We ran DFT (PBEsol) on orthorhombic Zn3O2S in Imm2 (at 3 GPa) and found that its electron effective mass is 0.12 m_e.
When Mn2SnTiO6 in R3 is calculated with DFT (PBE), the electron effective mass is 0.47 m_e.